Calculated properties

crystal, space group, functional, photon energy hν at the 1 per micron onset of direct absorption [eV], computed energy difference ΔE (absorption onset minus band gap) [eV], photon energy hν at the 10 per micron onset of direct absorption [eV], direct contribution to the absorption coefficient at 589 nm [per μm], η_max of an ideal 0.5 μm thick solar cell (direct transitions only) [%]
tetragonal K3NpO2F5, "I4_1/a, tetragonal", r2SCAN shifted to the HSE06 gap, 5.89, 1.89, 5.93, 0.00, 0.0
triclinic C2H14CuF8N2O4V2, "P-1, triclinic", r2SCAN+U+rVV10 shifted to the HSE06 gap, 3.45, 0.00, 3.53, 0.00, 1.1
monoclinic SrCuGaF6, "C2, monoclinic", r2SCAN shifted to the HSE06 gap, 3.29, 0.31, 7.04, 0.00, 2.1
monoclinic Ba3SrY8Cu4O20, "Pm, monoclinic", r2SCAN shifted to the HSE06 gap, 3.75, 0.16, 3.79, 0.00, 0.4
orthorhombic Ba2YScO5, "Cmc2_1, orthorhombic", r2SCAN shifted to the HSE06 gap, 5.06, 0.39, 5.78, 0.00, 0.0
orthorhombic LiAgCaBr4, "Imma, orthorhombic", r2SCAN+rVV10 shifted to the HSE06 gap, 4.42, 0.12, 5.31, 0.00, 0.0
K3Ga2(PO4)3, Pna21, r2SCAN shifted to the HSE06 gap, 7.15, 1.37, 7.91, 0.00, 0.0
rhombohedral CaHgAl2Br8, "R-3, rhombohedral", r2SCAN+rVV10 shifted to the HSE06 gap, 3.91, 0.15, 5.09, 0.00, 0.1